Simulation summary

When tetragonal Lu2ScAlO6 in I4/m (pressurized to 8 GPa) is calculated with GGA-PBE, the electron effective mass is 0.87 mₑ. When rhombohedral ScAl3O6 in R3 is calculated with SevenNet-l3i5 (machine-learned potential), the wavenumber of the lowest-lying optical phonon at the Brillouin zone centre (negative if imaginary) is 238.9 cm^-1. We ran PBE+U on orthorhombic Ca3Mn2O5 in Immm and found that its atomic volume is 13.2 Å³ per atom. When gamma-CuI is calculated with PBEsol+D3(BJ) (remark: doubtful), the K_0 is 74 GPa. Measurements on it find a bulk modulus of 35.5 GPa. When tetragonal ordered In0.25Ga0.25Al0.5N in P-42m is calculated with SevenNet-l3i5 (machine-learned potential), the formation energy is -0.78 eV/atom. We ran GGA-PBE on HfGeO4 in I-4m2 and found that its modulus of rigidity (Hill average) is 58.97 GPa, its VRH Young's modulus is 158.8 GPa, its elastic constant C11 is 302.0 GPa, its elastic constant C12 is 93.65 GPa and its elastic constant C13 is 129.1 GPa. When trigonal Fe3Ir6GeSi2 in P-3m1 is calculated with MACE-MPA-0 (machine-learned potential), the wavenumber of the lowest-lying optical phonon at the Brillouin zone centre (negative if imaginary) is -35.85 cm^-1. We ran GGA-PBEsol on monoclinic InAg7O4 in C2/m and found that its atomic volume is 17.7 Å³ per atom. When a sheet of Mo2GeO2 is calculated with GGA-PBE, the WF is 4.69 eV. We ran HSE06@PBE on cubic ordered ZnTe0.25Se0.75 in P-43m (pressurized to 8 GPa) and found that its calculated min. direct gap is 2.211 eV. When triclinic ordered Na0.5Li0.5LaTi2O6 in P1 is calculated with r2SCAN meta-GGA (remark: doubtful: it includes the strain energy of another functional's geometry), the formation energy is -3.30 eV/atom. When trigonal Cd4Mg2S3Se3 in P3m1 is calculated with GGA-PBEsol, the electron effective mass is 0.13 mₑ. When a sheet of W2SSe3 (+1% uniaxial strain in its plane, at right angles to a shortest lattice vector) is calculated with r2SCAN meta-GGA, the calculated min. direct gap is 1.644 eV. When elpasolite Rb2KVF6 is calculated with LAK, the magnetic moment per atom is 0.20 Bohr magnetons per atom. We ran GGA-PBE on InSbS4 in Cmmm (remark: doubtful) and found that its D(E) averaged from about 0.2 eV below to about 0.2 eV above E_F is 0.383 states/eV per atom. We ran MS2 on Zr2CN in P4/mmm (+1.2% shear strain between [110] and [001]) and found that its calculated band gap E_g is 0.00 eV. We ran GGA-PBEsol on LiZn4PBi2 in P4/mmm (at 4.5 GPa) and found that its relative volume change is -10.46 %. We ran PBE+U on rhombohedral TiCrO3 in R32 (remark: doubtful) and found that its magnetic moment per atom is 0.40 Bohr magnetons per atom. We ran GGA-PBEsol on HfZrTi2Nb2N6 in P3m1 (+2.4% biaxial strain in the (0001) plane) and found that its (0001) out-of-plane strain is -2.307 %. We ran GGA-PBEsol on trigonal ordered AlAs0.75P0.25 in P3m1 and found that its electron effective mass is 0.36 mₑ. When NaNbO2 in P63/mmc is calculated with PW91, the formation energy is -2.36 eV/atom. When RbLiTa2O6 in Pmm2 (+1% uniaxial strain along [100]) is calculated with GGA-PBE (remark: doubtful), the orientationally averaged effective hole mass (harmonic average) is 1.757 mₑ. When hexagonal FeSb in P63/mmc ((10-10)-layered antiferromagnetic order) is calculated with DFT-LDA (remark: doubtful: it includes the strain energy of another functional's geometry), the relative energy vs. the run started from ferromagnetic order is -46.27 meV per Fe atom. We ran GGA-PBEsol on CaCuP in P63/mmc (+1% biaxial strain in the (0001) plane, other dimensions held) and found that its D(E) averaged from about 0.2 eV below to about 0.2 eV above E_F is 0.147 states/eV per atom and its strain-induced change in total energy is 2.492 meV atom⁻¹. We ran GGA-PBE on Nb2MoSi6 in Immm and found that its ρ_calc is 5.758 g/cm^3, its average nearest-neighbour interatomic distance is 2.656 Å, its cell length a is 3.259 Å, its unit-cell parameter b is 8.118 Å, its unit cell dimension c is 9.816 Å and its avg. NN distance at the Nb site (10 neighbors) is 2.695 Å. We ran GGA-PBEsol on a sheet of Hf2ZrS6 (-0.75% biaxial strain in its plane) and found that its ionization energy is 6.27 eV. We ran BLYP on cubic PtPdSi in F-43m and found that its atomic volume is 16.6 Å³ per atom. We ran r2SCAN meta-GGA on Ge2SiN4 in Cc (-3% uniaxial strain along [010]) (remark: doubtful) and found that its orientationally averaged effective hole mass (harmonic average) is 1.326 mₑ. We ran PET-OMAD-S+D3(BJ) (machine-learned potential) on hexagonal ordered GaTe0.5Se0.5 in P-6m2 and found that its wavenumber of the lowest-lying optical phonon at the Brillouin zone centre (negative if imaginary) is 15.09 cm^-1. We ran GGA-PBEsol on Pt2Ni3 in I4/mmm and found that its magnetic moment per atom is 0.50 Bohr magnetons per atom. When monoclinic Pb2ZrSnO6 in Cm is calculated with mBJ (remark: doubtful), the orientationally averaged effective hole mass (harmonic average) is 1.281 mₑ. When monoclinic ZrO2 in P21/c (+1.6% biaxial strain parallel to (010)) is calculated with rigid-ion Morse (force field), the strain-induced change in total energy is 3.324 meV atom⁻¹ and the ⟨σ_∥⟩ (tension positive) is 2.587 GPa.